## 3C-SiC (space group F-43m), Pt on Si's site, 3C polytype, charge 0, spin 1, about Cs symmetry
PBEsol on HSE06 geometries results
remark: the ground state is unsure
net spin on all the C atoms: 1.05 electrons
net spin on all the Pt atoms: 0.42 electrons
net spin on all the Si atoms: 0.53 electrons

## carbon (C) (space group Fd$\bar{3}$m, No. 227), interstitial carbon paired with substitutional magnesium, charge state -1, total spin 1/2, point group approx. Cs
r2SCAN on HSE06 geometries results
net spin on all the C atoms: 1.00 electrons
net spin on all the Mg atoms: 0.00 electrons